First-principles data

PBE0-D3(BJ)//ωB97X-D3(BJ) predicts that the gas-phase dipolar dissociation e⁻ + Rh(C2H4)(CO) → Rh(C2H4)⁻ + CO⁺ + e⁻ (remark: not checked against measurements) has a thermochemical threshold energy at 0 K of 15.38 eV.

CCSD(T)//ωB97X-D3(BJ) predicts that the gas-phase dissociative electron attachment e⁻ + SiF2(NH2)2 → SiF2(NH2) + NH2⁻ (remark: not checked against measurements) has a thermochemical threshold energy at 0 K of 4.34 eV.

PBE0-D3(BJ)//ωB97X-D3(BJ) predicts that the gas-phase dissociative ionization e⁻ + SiMeI → SiI + CH3⁺ + 2 e⁻ (remark: not checked against measurements) has a thermochemical threshold energy at 0 K of 12.93 eV.

ωB97M-V//ωB97X-D3(BJ) gives the gas-phase dissociative ionization e⁻ + Mo(CO)4(PMe3) → Mo(CO)4 + PMe3⁺ + 2 e⁻ (remark: not checked against measurements) a thermochemical threshold energy at 0 K of 9.59 eV.

CCSD(T)//ωB97X-D3(BJ) predicts that the gas-phase ion-pair formation e⁻ + AlH2(tBu) → AlH2⁻ + tBu⁺ + e⁻ (remark: not checked against measurements) has a thermochemical threshold energy at 0 K of 8.64 eV.

ωB97M-V//ωB97X-D3(BJ) predicts that the gas-phase dissociative electron attachment e⁻ + Fe(CO)3(NCMe) → Fe(CO)3⁻ + MeCN (NCMe: acetonitrile) (remark: not checked against measurements; a ground state's spin is unsure) has a thermochemical threshold energy at 0 K of -0.19 eV.

CCSD(T)//ωB97X-D3(BJ) gives the formation of the MoOFCl⁺/O⁻ ion pair in electron collisions with free MoO2FCl molecules (remark: not checked against measurements; some of this molecule's thresholds have a large triples correction) a thermochemical threshold energy at 0 K of 14.26 eV.

ωB97M-V//ωB97X-D3(BJ) predicts that the gas-phase ion-pair formation e⁻ + WFCl2 → WCl2⁺ + F⁻ + e⁻ (remark: not checked against measurements) has a thermochemical threshold energy at 0 K of 10.46 eV.

CCSD(T)//ωB97X-D3(BJ) predicts that the gas-phase dissociative electron attachment e⁻ + GeHMe2Cl → GeHMe2 + Cl⁻ (remark: not checked against measurements) has a thermochemical threshold energy at 0 K of 0.86 eV.

ωB97M-V//ωB97X-D3(BJ) predicts that the gas-phase dissociative ionization e⁻ + Ru(OMe) → Ru⁺ + OCH3 + 2 e⁻ (remark: not checked against measurements; an atom's spin-orbit lowering may be too small) has a thermochemical threshold energy at 0 K of 9.76 eV.

ωB97M-V//ωB97X-D3(BJ) gives the electron-induced loss of a singly charged hydrogen cation from gas-phase SiH2I leaving neutral SiHI and 2 free electrons (remark: not checked against measurements) a thermochemical threshold energy at 0 K of 15.84 eV.

ωB97M-V//ωB97X-D3(BJ) gives the gas-phase dissociative ionization e⁻ + SnCl3(acac) → SnCl2(acac) + Cl⁺ + 2 e⁻ (acac: acetylacetonato) (remark: not checked against measurements) a thermochemical threshold energy at 0 K of 16.49 eV.

PBE0-D3(BJ)//ωB97X-D3(BJ) predicts that the gas-phase ion-pair formation e⁻ + NiCpH → NiH⁺ + Cp⁻ + e⁻ (remark: not checked against measurements) has a thermochemical threshold energy at 0 K of 9.58 eV.

ωB97M-V//ωB97X-D3(BJ) predicts that the formation of the Si(NH2)2⁺/H⁻ ion pair in electron collisions with free SiH(NH2)2 molecules (remark: not checked against measurements) has a thermochemical threshold energy at 0 K of 9.08 eV.

PBE0-D3(BJ)//ωB97X-D3(BJ) gives the gas-phase dissociative electron attachment e⁻ + ZrF(NMe2) → Zr(NMe2)⁻ + F (remark: not checked against measurements; a ground state's spin is unsure) a thermochemical threshold energy at 0 K of 6.19 eV.

PBE0-D3(BJ)//ωB97X-D3(BJ) gives the electron-induced loss of a singly charged fluorine cation from gas-phase WF2Cl3 leaving neutral WFCl3 and 2 free electrons (remark: not checked against measurements) a thermochemical threshold energy at 0 K of 21.93 eV.

r2SCAN-D4//ωB97X-D3(BJ) predicts that the gas-phase dissociative electron attachment e⁻ + IrCp(CO)(CNMe) → IrCp(CNMe)⁻ + CO (CNMe: methyl isocyanide) (remark: not checked against measurements) has a thermochemical threshold energy at 0 K of 1.71 eV.

B2GP-PLYP-D3(BJ)//ωB97X-D3(BJ) gives the gas-phase dissociative ionization e⁻ + HfCl(NMe2)3 → HfCl(NMe2)2 + NMe2⁺ + 2 e⁻ (remark: not checked against measurements; a ground state's spin is unsure; the ion is taken intact, though it has a lower isomer) a thermochemical threshold energy at 0 K of 13.11 eV.

CCSD(T)//ωB97X-D3(BJ) predicts that the gas-phase dissociative electron attachment e⁻ + MoH2Cl → MoH2 + Cl⁻ (remark: not checked against measurements) has a thermochemical threshold energy at 0 K of 0.39 eV.

CCSD(T)//ωB97X-D3(BJ) predicts that the gas-phase dissociative electron attachment e⁻ + Si(OMe)(OEt) → Si(OEt)⁻ + OCH3 (remark: not checked against measurements) has a thermochemical threshold energy at 0 K of 4.37 eV.

CCSD(T)//ωB97X-D3(BJ) gives the gas-phase EI fragmentation pathway GeF2(OH) + e⁻ → [GeF2]⁺ + OH + 2e⁻ (remark: not checked against measurements) a thermochemical threshold energy at 0 K of 13.53 eV.

r2SCAN-D4//ωB97X-D3(BJ) predicts that the gas-phase dissociative ionization e⁻ + SnCl(OEt) → Sn(OEt) + Cl⁺ + 2 e⁻ (remark: not checked against measurements) has a thermochemical threshold energy at 0 K of 17.24 eV.

PBE0-D3(BJ)//ωB97X-D3(BJ) gives the gas-phase dissociative electron attachment e⁻ + CF2CFCF2 → CF2CFCF⁻ + F (parent molecule: pentafluoroallyl radical) (remark: not checked against measurements) a thermochemical threshold energy at 0 K of 3.00 eV.

r2SCAN-D4//ωB97X-D3(BJ) predicts that the gas-phase dissociative electron attachment e⁻ + C5F12 → n-C4F9⁻ + CF3 (parent molecule: perfluoropentane) (remark: not checked against measurements) has a thermochemical threshold energy at 0 K of 1.67 eV.